Crystal & System & Functional & Remark & Result \\
\hline
amorphous SiO2 with a surface OH density of 4.1 nm⁻² & band of the antisymmetric Si-C stretch of CH3 bonded to Si (mixed with the rock of CH3 bonded to Si; motion of the slab's own bonds; 2 modes per cell) at the reacting site after the step O-H* + SiMe3Cl → O-SiMe3* + HCl, 1.5 nm² surface cell & rev-vdW-DF2 & one small patch, and a learned potential made the glass; the product may have lower forms & mean bond length ⟨r⟩ of the stretching bonds 1.874 angstrom \\
MoBr4* → MoBr3* + Br* on the Si-terminated Mo3Si(110) surface with 3.7 N(CH3)2/nm² preadsorbed & supercell area of 1.35 nm² & RPBE//rev-vdW-DF2 & the layer rearranges into a higher form than its reference, and a lower one may exist; the search may have missed a lower arrangement of the layer; any barrier to entering the layer is left out & transition-state energy referenced to the vapor-phase reactant 1.14 eV \\
GaAs & H–O complex (H_i–O_As), charge 0, C3v symmetry, local vibrational mode: the 3rd highest of 4, shared by the defect's O and H, 2-fold degenerate & r²SCAN & the cell may be too small & mode frequency (harmonic) 405 1/cm; harmonic frequency calculated in the 64-atom host supercell with one k-point 404 1/cm; harmonic frequency ω with the defect oxygen atom labeled as ¹⁸O instead of ¹⁶O 388 1/cm \\
amorphous InGaZnO4 (cooled at 3 K/ps) & O atom (bonded to 1 In and 3 Zn at 1.89 to 2.21 Å), defect-free, quenched sample 6 & r²SCAN & such values missed their lab check; a learned potential made the glass & NQCC C_Q for ¹⁷O -1.66 MHz; quadrupolar asymmetry parameter ηQ 0.46 \\
a-InGaZnO (In:Ga:Zn = 3:1:1) & O atom (bonded to 3 In; 3.35 Å from the defect) at interstitial H (charge -1; as H on metal; nearest metals In at 1.9 Å, In at 2.0 Å, Zn at 2.7 Å, Ga at 2.9 Å and In at 3.4 Å) & r²SCAN & such values missed their lab check; a learned potential made the glass; usually not the lowest form at this charge & NQCC C_Q for ¹⁷O 3.99 MHz; quadrupolar asymmetry parameter ηQ 0.55 \\
amorphous indium-gallium oxide (3:1 In:Ga) & O atom (bonded to 2 In and 1 Ga; 3.60 Å from the defect) at an O vacancy (charge 0; the missing O was bonded to 3 In; nearest metals In at 1.6 Å, In at 1.8 Å, In at 2.3 Å, Ga at 3.6 Å and In at 3.8 Å) & LAK on r²SCAN geometries & such values missed their lab check; a learned potential made the glass & NQCC C_Q for ¹⁷O 3.77 MHz \\
surface reaction CH(ads) + O(ads) → OH(ads) + C(ads) on Ir(100) & - & RPBE//rev-vdW-DF2 & not checked against measurements & energy change of the surface reaction, each species adsorbed on its own 0.06 eV \\
La,Ta-codoped polar orthorhombic HfO2 (Pca2₁) with 6.25% La and 6.25% Ta on the cation sites & (001)-oriented film at +2% epitaxial strain, biaxial, one Hf28La2Ta2O64 special quasirandom structure, uniform switching through the t-phase & r²SCAN+rVV10 & not checked against measurements; the tetragonal structure is no minimum here, so the path may pass by others & ΔE between final and initial polarization states, E_final − E_initial, with dopants kept on their original sites -6.2 meV per formula unit; c-axis spontaneous polarization, half the polarization change on switching 43.6 μC cm⁻² \\